Within rev-vdW-DF2//r2SCAN+rVV10, the reaction [C6H5N]H* + Hf(NMe2)4 → [C6H5N]Hf(NMe2)3* + HNMe2 (Hf(NMe2)4 = tetrakis(dimethylamido)hafnium) at a full inhibitor layer of aniline (bound by aniline + OH* → C6H6N* + H2O; 4.5 per nm²), less one molecule per cell, on amorphous Al2O3 with 7.2 OH per nm² (1.11 nm² cell) (remark: not checked against measurements; one patch of a glass that a learned potential made; the slab has a lower form) is found to have a transition-state energy (relative to the separated reactants) of 1.17 eV, an activation barrier (from the adsorbed state) of 1.79 eV, a reaction energy (from the separated reactants to the adsorbed products) of 0.88 eV and a reaction energy (from the separated reactants to the separated products) of 0.58 eV. a single Mo adatom on Ir(110) was studied in PBEsol (remark: the same calculation in r2SCAN+rVV10 missed its lab check on barriers), where its hopping diffusion barrier in the easiest direction equals 0.862 eV, its hopping diffusion barrier in the second easiest direction equals 1.909 eV and its barrier for exchange with a surface atom equals 0.933 eV. Within ωB97M-V//ωB97X-D3(BJ), the gas-phase dissociation MoH6 → MoH5 + H (remark: not checked against measurements) is found to have a bond dissociation energy at 0 K of 2.54 eV. Nitrogen replacing oxygen next to gallium replacing silicon in alpha-quartz silica (P3_221, #154) (charge -1, spin 1/2, about C1 symmetry, nucleus: Si with 3 O at 1.62 to 1.63 Å and 1 N at 1.69 Å, 1.69 Å from the atom with the most spin) was studied in PBEsol on HSE06 geometries, where its net spin on the atom (in its Voronoi cell) equals 0.019 electrons. Within rev-vdW-DF2, the reaction MoCp2* → Mo(cyclo[CCHCHCHCH])(Cp)* + H* on Mo(111) (remark: this method missed its lab check) is found to have an activation barrier from the adsorbed reactant of 0.70 eV. Within PBEsol, tetragonal (P42/nmc) ZrO2 doped with 6.25 at.% Ti (cation basis) (epitaxially strained to the (111) plane of the polar phase at -2% biaxial strain, in its own lowest-energy orientation, single Zr30Ti2O64 SQS) (remark: not checked against measurements) is found to have a mean optical permittivity of 5.60. InP (F-43m) with a substitutional tin concentration of 1.2×10²¹ cm⁻³ (6.25% of the indium sublattice) (non-SOC calculation, ordered array of charge-neutral dopants, undoped r2SCAN+rVV10 cell parameters) was studied in HSE06 on r2SCAN geometries (remark: this method missed its lab check), where its theoretical change in the band gap (undoped host with as many electrons in jellium) equals -0.054 eV. Within r2SCAN-D4//ωB97X-D3(BJ), the gas-phase dissociative ionization e⁻ + RuCpMe(CO)2 → RuMe(CO)2⁺ + Cp + 2 e⁻ (remark: not checked against measurements) is found to have a thermochemical threshold energy at 0 K of 11.27 eV.